## inward diffusion of Cl at the Si-terminated tetragonal WSi2(112) surface, 1.2 Cl atoms/nm², from its most stable site on the surface to that 2.15 to 4.3 Å deep
rev-vdW-DF2 + harmonic transition-state theory results
remark: not checked against measurements; rough, as the saddle is mainly a motion of other atoms; the saddle leads to a state with a displaced host atom
log10 of the rate constant in s⁻¹ (200 °C): -89.9
log10 of the rate constant in s⁻¹ (300 °C): -72.2
log10 of the rate constant in s⁻¹ (400 °C): -59.7

## non-crystalline LaAlO3, reaction Al-O + NH3 → Al-NH2 + H-O of one molecule with one Al-O bond, one representative site: d(Al–O) = 1.76 Å, attacked Al neighbors 4 O, leaving O neighbors 2 Al + 1 La, ∠Al–O–X = 120°, 134° from this bond
transition-state theory on r2SCAN+rVV10 results
remark: not checked against measurements; a learned potential made the glass; other bonds change too; may be several orders of magnitude too high; the search is unsure in glasses with a metal; the attacked bond doesn't fully break; no tunnelling or back reaction
log10 of the rate constant in s⁻¹ (once the molecule is beside the bond, 25 °C): 12.1
log10 of the rate per bond in s⁻¹ (in equilibrium with the gas at 1 bar, 25 °C): -27.7

## non-crystalline Zn2SiO4, reaction Si-O + H2 → Si-H + H-O of one molecule with one Si-O bond, one reaction site chosen for a low transition state: 1.6 Å bond, attacked Si 4-fold coordinated by O, leaving O linked to 1 Si and 1 Zn at 109° from the bond
transition-state theory on r2SCAN+rVV10 results
remark: not checked against measurements; a learned potential made the glass; the search is unsure in glasses with a metal; reducing the cations instead may be far more favourable; the highest of 2 saddles; includes the molecule's move from another atom, where it may react more easily; rough, as the saddle's unstable mode wasn't resolved; a higher saddle may lie on the way; no tunnelling or back reaction
log10 of the rate constant in s⁻¹ (once the molecule is beside the bond, 400 °C): 3.6
log10 of the rate constant in s⁻¹ (once the molecule is beside the bond, 900 °C): 7.3

## inward hopping of N at the W (100) facet, 1.2 nitrogen atoms nm⁻², surface to subsurface (depth ≤ 2.15 Å), most stable site in each region
BEEF-vdW + harmonic transition-state theory on rescaled rev-vdW-DF2 geometries and vibrations results
remark: the same calculation in rev-vdW-DF2 missed its lab check
log10 of the rate constant in s⁻¹ (200 °C): -36.0
log10 of the rate constant in s⁻¹ (300 °C): -27.5
log10 of the rate constant in s⁻¹ (400 °C): -21.5

## penetration of atomic oxygen into the aluminum-terminated (100) surface of RuAl, 9.8 oxygen adatoms per square nanometer (7 per cell), all left on the surface but the most weakly bound, which moves from its best surface site to its best buried site no deeper than 2.15 Å
RPBE + harmonic transition-state theory on rescaled rev-vdW-DF2 geometries and vibrations results
remark: not checked against measurements; the layer reconstructs the surface, and other reconstructions may be lower; a whole plane shifted sideways, so it may depend on the slab's size; rough, as the saddle is mainly a motion of other atoms; the saddle leads to a state with another adatom moved
log10 of the rate constant in s⁻¹ (200 °C): 1.7
log10 of the rate constant in s⁻¹ (300 °C): 3.7
log10 of the rate constant in s⁻¹ (400 °C): 5.1

## F out-diffusion at Si-terminated IrSi(011), axis convention b < a < c, the least-bound F of an adlayer with θ(F) = 5.1 nm⁻² (4 per cell), other F atoms remaining on the surface, hop from the preferred site 2.15–4.3 Å deep to the preferred site 0–2.15 Å deep
RPBE + harmonic transition-state theory on rescaled rev-vdW-DF2 geometries and vibrations results
remark: not checked against measurements; a whole plane shifted sideways, so it may depend on the slab's size
log10 of the rate constant in s⁻¹ (200 °C): 6.3
log10 of the rate constant in s⁻¹ (300 °C): 7.5
log10 of the rate constant in s⁻¹ (400 °C): 8.3

## outward F diffusion at Mo(111), weakest-bound of 5 F adatoms per supercell (9.7 atoms/nm²), from its preferred site 2.15 to 4.3 Å below the surface to its preferred subsurface site in the top 2.15 Å, others still adsorbed
RPBE + harmonic transition-state theory on rescaled rev-vdW-DF2 geometries and vibrations results
remark: not checked against measurements; metastable, as a structure with another adatom moved lies lower
log10 of the rate constant in s⁻¹ (200 °C): 10.8
log10 of the rate constant in s⁻¹ (300 °C): 11.2
log10 of the rate constant in s⁻¹ (400 °C): 11.5

## outward diffusive transport of N at the mixed Al–Ni termination of NiAl(110), weakest-bound of 4 N adatoms per supercell (5.7 atoms/nm²), from its preferred site 2.15 to 4.3 Å below the surface to its preferred subsurface site in the top 2.15 Å, others still adsorbed
rev-vdW-DF2 + harmonic transition-state theory results
remark: not checked against measurements
log10 of the rate constant in s⁻¹ (200 °C): 12.1
log10 of the rate constant in s⁻¹ (300 °C): 12.3
log10 of the rate constant in s⁻¹ (400 °C): 12.4

## amorphous SiO2 of ordinary density, built by bond switching, reaction Si-O + HCl → Si-Cl + H-O of one molecule with one Si-O bond, at one 1.61 Å bond picked as typical, with the attacked Si bonded to 4 O, and the leaving O to 2 Si at an angle of 146° to the bond
transition-state theory on r2SCAN+rVV10 results
remark: not checked against measurements; the glass is a bond-switching model; may be several orders of magnitude too high; the attacked bond doesn't fully break; no tunnelling or back reaction
log10 of the rate constant in s⁻¹ (once the molecule is beside the bond, 25 °C): -6.2
log10 of the rate per bond in s⁻¹ (in equilibrium with the gas at 1 bar, 25 °C): -26.3

## outward B migration at ferromagnetic Ni(100), 1.8 B/nm², subsurface (≤ 2.15 Å deep) → surface, most stable site of each
RPBE + harmonic transition-state theory on rescaled rev-vdW-DF2 geometries and vibrations results
remark: not checked against measurements; a host atom moved far off its site
log10 of the rate constant in s⁻¹ (200 °C): 7.0
log10 of the rate constant in s⁻¹ (300 °C): 8.1
log10 of the rate constant in s⁻¹ (400 °C): 8.8

## inward hopping of F at the Rh (110) facet, 1.6 fluorine atoms nm⁻², surface to subsurface (depth ≤ 2.15 Å), most stable site in each region
rev-vdW-DF2 + harmonic transition-state theory results
remark: not checked against measurements; the saddle leads to a state with a displaced host atom
log10 of the rate constant in s⁻¹ (200 °C): -37.8
log10 of the rate constant in s⁻¹ (300 °C): -29.0
log10 of the rate constant in s⁻¹ (400 °C): -22.9

## non-crystalline WO3, reaction W-O + HBr → W-Br + H-O of one molecule with one W-O bond, typical W–O bond (1.69 Å) whose attacked W has 5 O neighbours and whose leaving O has 1 W neighbours
transition-state theory on r2SCAN+rVV10 results
remark: not checked against measurements; a learned potential made the glass; its cells are open ones, with large voids; may be several orders of magnitude too high; the search is unsure in glasses with a metal; the attacked bond doesn't fully break; no tunnelling or back reaction
log10 of the rate constant in s⁻¹ (once the molecule is beside the bond, 25 °C): -6.0
log10 of the rate per bond in s⁻¹ (in equilibrium with the gas at 1 bar, 25 °C): -6.1